First-principles data

crystal & symmetry & system & functional & remark & result \\
\hline
abstraction reaction RhH(CO)$_4$ + CH$_3$ → Rh(CO)$_4$ + CH$_4$ in the gas phase & - & - & transition-state theory with Eckart tunneling on ωB97M-V//ωB97X-D3(BJ) & not checked against measurements; overstated, as the saddle lies below the reactants & log10(k$_∞$/cm³ molecule⁻¹ s⁻¹) at 100 °C -12.7; log10(k$_∞$/cm³ molecule⁻¹ s⁻¹) at 200 °C -12.6; log10(k$_∞$/cm³ molecule⁻¹ s⁻¹) at 300 °C -12.5; log10(k$_∞$/cm³ molecule⁻¹ s⁻¹) at 400 °C -12.5 \\
activated complex of the gas-phase reaction in which SiH$_4$ silylates WO$_2$Cl$_2$ to yield WO$_2$(SiH$_3$)Cl and HCl & - & on the singlet potential energy surface & ωB97X-D3(BJ) & - & d(W–Cl) of the breaking bond 2.61 Å; order of the breaking tungsten-chlorine bond from Mayer analysis 0.49; d(H–Si) of the breaking bond 1.96 Å; order of the breaking hydrogen-silicon bond from Mayer analysis 0.24; r_W–Si (forming bond) 2.68 Å; Mayer bond order of the forming W-Si bond 0.67 \\
hydroxylated (1$\bar{1}$02) face of α-Al$_2$O$_3$ with 4.1 singly coordinated and 4.1 multiply coordinated OH groups per nm² & - & band of the O-H stretch of hydrogen-bonded OH bonded to three Al (5 modes per cell), lateral cell size 1.2 nm² & r2SCAN+rVV10 & such values missed their lab check in r2SCAN+rVV10 & intensity-weighted harmonic frequency ΣI_iω_i/ΣI_i 2858 1/cm; ω$_{harm}$ (D in place of H) 2090 1/cm \\
SrIn & Fdd2 & r2SCAN structure, axes c < a < b & GGA-PBEsol & - & average carrier speed at the Fermi level 3.09 ×10⁵ m/s \\
NaAuIn$_2$ & Cmcm, #63 & r2SCAN cell and atomic positions, with b > c > a & PBEsol + Boltzmann transport with a constant relaxation time & the same calculation in r2SCAN missed its lab check on Hall coefficients for a constant mean free path; the mean Hall coefficient's sign depends on the scattering that is assumed & weak-field ordinary Hall coefficient at 295 K with the magnetic field along the a axis -1.81 ×10⁻¹⁰ m³/C; ordinary R$_H$ (B ∥ b, B → 0, 295 K) 0.161 ×10⁻¹⁰ m³/C; low-field ordinary Hall coefficient R$_H$ at 295 K for B ∥ c 2.51 ×10⁻¹⁰ m³/C; orientation-averaged normal Hall coefficient at 295 K (low field, negative for n-type conduction) 0.288 ×10⁻¹⁰ m³/C \\
zincite (ZnO) & - & sodium replacing zinc ($\mathrm{Na_{Zn}}$), N$_{defect}$ = 1e20 cm^-3, charge state -1, free-carrier scattering omitted & PBEsol (partly with r2SCAN force constants) + T-matrix and Boltzmann transport & the same calculation in r2SCAN missed its lab check on dopants that give free carriers; the defect's scattering is probably a little low; the longest shear waves are probably too slow & average rate of phonon scattering by defects at 0.5 THz 0.037 ns⁻¹; average rate of phonon scattering by defects at 1 THz 0.44 ns⁻¹ \\
the gas-phase reaction YCp2Cl → YCp2 + Cl & - & - & a collision-limit estimate on ωB97M-V//PBE0-D3(BJ) & not checked against measurements & log₁₀ of the upper-bound high-pressure-limit rate coefficient in s⁻¹ at 200 °C -43.6; log₁₀ of the upper-bound high-pressure-limit rate coefficient in s⁻¹ at 300 °C -33.1; log₁₀ of the upper-bound high-pressure-limit rate coefficient in s⁻¹ at 400 °C -25.7 \\
amorphous indium gallium zinc oxide with an atomic ratio of In:Ga:Zn = 10:1:1 & - & O atom (bonded to 2 In and 1 Ga; 2.21 Å from the defect) at interstitial H (charge +1; as a hydroxyl; nearest metals In at 2.6 Å, In at 2.6 Å, Ga at 2.7 Å, In at 3.1 Å and Zn at 3.2 Å) & r²SCAN & such values missed their lab check; a learned potential made the glass & ¹⁷O QCC (C_Q) 3.67 MHz; EFG asymmetry parameter η 0.59 \\
wurtzite CdS & P63mc & Fe on Cd's site & DD-RSH-CAM & less sure for a partly filled d or f shell; this method missed its lab check & charge-state transition level (1+/0) referenced to the VBM 1.15 eV; charge-state transition level (1+/0) under the CBM 1.66 eV \\
the reaction NH2* → NH* + H* on Rh(111) & - & - & harmonic transition-state theory on RPBE//rev-vdW-DF2 & - & 200 °C forward rate constant, log10(k/s⁻¹) 4.0; 300 °C forward rate constant, log10(k/s⁻¹) 5.7; 400 °C forward rate constant, log10(k/s⁻¹) 6.8; log10 of the reverse rate coefficient in s⁻¹ per surface site at 300 °C, for unit coverages of the reacting species 3.0 \\
bare Ru(0001) slab & - & reaction [C2H3O2]* + Ru(dmbd)(CO)3 → [C2H3O2]Ru(dmbd)(CO)2* + CO (Ru(dmbd)(CO)3 = tricarbonyl(2,3-dimethylbutadiene)ruthenium) at a full inhibitor layer of acetic acid (bound by AcOH → C2H3O2* + ½ H2; 7.6 per nm²), less one molecule per cell,, lateral cell area: 1.57 nm² & rev-vdW-DF2//r2SCAN+rVV10 & not checked against measurements & reaction energy to the fully separated products, referenced to the separated reactants 1.55 eV \\
slab model of the orthorhombic Pca21 HfO$_2$ (100) surface (free-standing, 6 cation layers) & - & polar axis along c, 2 O per surface replaced by 2 F each, per 25 Å² cell & one-shot HSE06 on r2SCAN+rVV10 orbitals and geometries & not checked against measurements & surface energy per unit area (mean of both faces, relative to the crystal and free HF and H2O at 0 K) -1.07 J m⁻²; relative energy (references: monoclinic P21/c bulk, free HF and free H$_2$O, 0 K) -210.7 meV per cation; relative energy of the parent bulk polymorph, referenced to bulk monoclinic P21/c 71.9 meV per cation; ΔE per O → 2 F exchange vs. the bare slab (HF in, H$_2$O out, negative if favorable) -2.055 eV; ionisation potential shift relative to the clean slab (measured from the bulk valence band maximum, averaged over the two faces) 1.42 eV \\
ZrO$_2$:Sc,Ta (12.5 and 12.5 cat%, respectively) in the monoclinic P21/c phase & - & unstressed, disorder represented by a single Zr$_{24}$Sc$_4$Ta$_4$O$_{64}$ quasirandom cell & r2SCAN+rVV10 & - & ECN of Sc 6.4; d$_{mean}$(Sc), bond length 2.144 Å; ECN of Zr 6.7; d$_{mean}$(Zr), bond length 2.137 Å; ECN of Ta 6.6; d$_{mean}$(Ta), bond length 2.042 Å \\
a-InGaZnO$_4$ (cooling rate 270 K/ps) & - & hydroxyl's O at interstitial H (charge +1) & LAK ΔSCF on r2SCAN geometries & a learned potential made the glass; some sites include a lasting rearrangement of the glass & intersite spread in the chemical shift of the O 1s photoelectron binding energy (1σ, 32 sites) 0.49 eV \\
CH$_3$ adsorbate on the Si/Ti-terminated Ti$_5$Si$_3$(0001) facet & - & - & RPBE//rev-vdW-DF2 & the same calculation in rev-vdW-DF2 missed its lab check; its magnetic state may differ from rev-vdW-DF2's; the program warned about an electronic state & energy of adsorption (negative = exothermic) -2.50 eV; reaction energy of formation from gaseous CH$_4$ and gaseous H$_2$ -0.13 eV \\
α-quartz SiO2 & P3221 & Au on Si's site, net spin 2 μB at charge +1 and 1 μB at charge 0 & DD-r2SCAN & - & configuration coordinate displacement ΔQ for the +1/0 transition 4.95 amu^½ Å; max. atomic displacement, +1/0 0.43 Å \\
CH$_3$CCH$_2$* dissociation to CH$_2$CCH$_2$* + H* on the IrAl(110) surface exposing both Al and Ir & - & - & r2SCAN+rVV10//rev-vdW-DF2 & not checked against measurements & reaction energy for separately adsorbed reactants and products -0.04 eV \\
3C-SiC & - & titanium interstitial ($\mathrm{Ti_{i}}$), N$_{defect}$ = 1e20 cm^-3, charge state +4, free-carrier scattering omitted & HSE06 (partly with r2SCAN force constants) + T-matrix and Boltzmann transport & the same calculation in r2SCAN missed its lab check on dopants that give free carriers; the defect's scattering is probably a little low; may not be converged in the phonon mesh; from a small supercell, whose images affect the defect strongly & 300 K lattice thermal conductivity with phonon MFPs boundary-limited to 20 nm 25.7 W/(m K); 300 K lattice thermal conductivity with phonon MFPs boundary-limited to 100 nm 52.6 W/(m K); 300 K lattice thermal conductivity with phonon MFPs boundary-limited to 1000 nm 100 W/(m K) \\
Mo(110) (clean surface) & - & F atom (bonded to Si, and to Mo of the surface; one of 3 alike) of intact adsorbed SiF4, adsorbate coverage of 0.89 per nm² & PBEsol ΔSCF on r2SCAN+rVV10 geometries & its lab check passed, but had no case like this; at best metastable, as a reacted form is lower & binding energy of the F 1s photoemission line (zero at the Fermi level, calibrated using one measured line) 685.20 eV \\
gaseous Mg(SiH3)2 & - & name: bis(silyl)magnesium & ωB97X-D3(BJ) & - & Hirshfeld charge on Mg 0.50 e; Hirshfeld charge on each silyl ligand -0.25 e \\
near-interface H interstitial at coherently strained Al$_{0.25}$Ga$_{0.75}$N on GaN(0001) & - & 2.5 Å into the Al0.25Ga0.75N from interface 1, the Ga face, (0001), of GaN against Al0.25Ga0.75N, bonded to 1 Ga + 1 N at charge +1, bonded to 1 Al + 2 Ga at charge -1 & HSE & one site in one model; its depth differs with its charge; this method missed its lab check; includes rebonding & configuration coordinate displacement ΔQ for the +1/-1 transition 7.5 amu^½ Å \\
(OH + H)/Si(100)-(2×1) (one pair per dimer, all OH on one side of the row) & - & C atom (bonded to 3 H and Al; one of 2 alike) of intact adsorbed AlMe2Cl, adsorbate coverage of 0.85 per nm² & r2SCAN ΔSCF on r2SCAN+rVV10 geometries & its lab check passed, but had no case like this & C 1s binding energy (referenced to the vacuum level of the adsorbate-free surface, calibrated to one measured line) 287.87 eV \\
LiC$_6$ & P6/mmm, #191 & J ⟂ [11$\bar{2}$0] within the (0001) surface plane, single crystal, Fuchs-Sondheimer-type diffuse surfaces with p = 0 & r2SCAN + a Boltzmann size-effect model & not checked against measurements; its bulk resistivity comes from a calculation that missed its lab check & electrical resistivity as a 5 nm thin film at 295 K 7.15 uOhm cm; electrical resistivity as a 10 nm thin film at 295 K 4.80 uOhm cm; electrical resistivity as a 20 nm thin film at 295 K 3.51 uOhm cm \\
MeOH adsorbed on GaN(0001), with NH2 on three in four of the top Ga atoms and NH3 on the rest & - & coverage 0.95 per nm², intact & HSE06-D3//r2SCAN+rVV10 & not checked against measurements; the slab has an unscreened polarization field & adsorption energy, defined as E(adsorbate/surface) − E(surface) − E(free adsorbate) -0.41 eV \\
gas-phase reaction Al(iPr-amd)(C2H5)2 → Al(iPr-amd)(C2H5) + C2H5 & - & iPr-amd: N,N'-diisopropylacetamidinate & rev-vdW-DF2//PBE0-D3(BJ) & not checked against measurements & reaction enthalpy at 298 K 311.9 kJ/mol \\
reactant complex of the gas-phase oxidative addition MoCp(CO)(NO) + NH3 → MoH(NH2)Cp(CO)(NO) & - & calculated as a singlet & ωB97X-D3(BJ) (ωB97X-V for some structures) & - & entropy difference ΔS vs. free reactants (298 K, 1 bar) -144.1 J/(mol K) \\
a free-standing (011) film of 8 cation layers cut from polar orthorhombic (Pca21) Hf0.5Zr0.5O2 & - & polar axis c, Hf and Zr in alternate planes, with 1 H2O taken up on each face per 37 Å² cell & r2SCAN on r2SCAN+rVV10 geometries & not checked against measurements; includes the effect of the field from its faces' net charge; it may have no barrier to the lower form; only metastable & slab energy in excess of the bulk crystal and free H$_2$O at 0 K, divided by the total area of both surfaces 0.954 J m⁻²; ΔE vs. bulk m-phase (P21/c) and free H$_2$O at 0 K 333.6 meV per cation \\
β-Si3N4(10-10) with 4.5 NH2 and 4.5 NH per nm² & - & recoil ejection of NH2 from the surface, kick along the outward normal to the group NH2 as a whole, which has 1 N-Si bond to the surface and whose N lies 0.52 Å below the highest atom, 1.32 nm² cell at 0 K & RPBE on r2SCAN geometries & not checked against measurements & E$_{removal}$ (neutral NH$_2$ to infinite separation, unrelaxed) 4.27 eV \\
amorphous indium gallium zinc oxide with an atomic ratio of In:Ga:Zn = 2:2:1 & - & Zn atom (bonded to 4 O; to 5 O without the defect; 2.71 Å from the defect) at interstitial H (charge -1; as a hydroxyl; nearest metals Ga at 2.4 Å, In at 2.4 Å, Zn at 2.5 Å, Zn at 2.7 Å and In at 3.1 Å) & r²SCAN & such values missed their lab check; a learned potential made the glass; metals trap two of the electrons, and in HSE06 such forms are almost never as stable as charge +1; includes a lasting rearrangement of the glass & nuclear quadrupole coupling constant C_Q of ⁶⁷Zn 17.0 MHz; EFG asymmetry parameter η 0.83 \\
CO adlayer on the Si-terminated MoSi$_2$(112) surface (tetragonal phase) & - & simulation cell of 1.24 nm² in the surface plane & r2SCAN+rVV10//rev-vdW-DF2 & not checked against measurements & average adsorption energy per adsorbate at a coverage of 0.8 nm⁻² (negative if bound) -0.74 eV \\
F at the [1$\bar{1}$0]-tilt Σ11 (113) symmetric grain boundary in fcc Cu & - & substitutional (Cu replaced), solute loading 1.18 atoms per nm² & LAK + Landauer transport & the same calculation in r2SCAN missed its lab check on pure metals' clean boundaries; may not be converged & Δγ$_{GB}$ (specific resistance change from the clean GB) 0.107 fΩ m²; RA 0.174 fΩ m²; ⟨R⟩, average electron reflection probability 16.5 %; ballistic Landauer conductance per unit area 0.9450 ×10¹⁵ S/m² \\
amorphous indium zinc oxide with an atomic In:Zn ratio of 1:1 & - & In atom (bonded to 5 O at 2.00 to 2.42 Å), pristine, quenched model 3 & HSE06 on r2SCAN geometries & such values missed their lab check, which had only other elements; a learned potential made the glass & ¹¹⁵In nuclear quadrupole coupling constant (C_Q) -316 MHz \\